Computed values

According to HSE06, trigonal Cu3Co4Ge2 (P-3m1, no. 164) (remark: doubtful) has a volume per atom of 13.0 A^3/atom.
According to PBEsol, tetragonal silver gallium diselenide (AgGaSe2) (P-4m2, no. 115) has a lowest ω_opt(Γ) (< 0 if imaginary) of 38.57 1/cm.
At the PET-OMat-S (machine-learned potential) level, trigonal W2V4C5Si (P3m1, no. 156) shows a formation energy of -0.21 eV/atom.
At the HSE06 level, Ni2In-type Fe2Ge (remark: doubtful) shows a lowest ω_opt(Γ) (< 0 if imaginary) of -184.2 1/cm.
At the PBEsol level, ScZrP2 (P4/mmm) shows an electron-phonon resistivity at 300 K of 17.1 μΩ-cm.
At the r2SCAN level, tetragonal SrGaScS4 (P4/nbm, no. 125) shows an effective mass of electrons of 0.34 m_0.
According to LDA, A15 V3Ir (+2.25% shear, axes [001] and [110]) has a DOS near EF (about ±0.2 eV) of 0.675 states/eV per atom, a strain energy Es of 2.266 meV/atom and a τ_shear of 2.496 GPa.
At the optB88-vdW level, InGaSeTe (P3m1) shows a lowest ω_opt(Γ) (< 0 if imaginary) of 27.88 1/cm.